crystal  symmetry  system  theory  net μ<sub>spin</sub> per cell [μB]  highest spin magnetic moment among all atomic sites [μB]
SnSc<sub>6</sub>MgN<sub>8</sub>  P-42m  neutral V<sub>N</sub> defect (next to 1 Mg and 3 Sc), 32-atom cell  r2SCAN  1  0.062